zinc at the coherent interface between Ir(111) and Ru(0001), most stable site, 1 solute atom per 0.77 nm² of interface area, commensurate at 1:1 surface cells, rotation 0°, ε(Ru) = 0.5% and 0.5%; DFT (r2SCAN) (remark: an idealized interface, with no sites tried inside the Ru); distance from the Zn solute to the nearest Ir atom 2.72 angstrom; Bader charge of solute Zn 0.69 e; V_Vor(Zn solute) 14.4 Å^3